With r2SCAN, we obtain for cadmium indium telluride (space group I-42m) a crystallographic density D_x of 5.593 g/cc, a mean NN distance of 2.826 Å, a cell parameter a of 6.283 Å, a unit cell dimension c of 12.82 Å and an average distance from the Te site to its 3 nearest neighbors of 2.831 Å. Measurements on CdIn2Te4 (defect chalcopyrite, I-4) find a density of 5.9 g/cm³.
Calculations on ZnAg2SiSSe3 (space group Cm) with r2SCAN yield a crystallographic density D_x of 5.168 g/cc, a mean NN distance of 2.325 Å, a cell parameter a of 7.693 Å, a lattice parameter b of 7.801 Å, a unit cell dimension c of 7.275 Å and a ∠(a, c) of the conventional cell of 121.7 deg.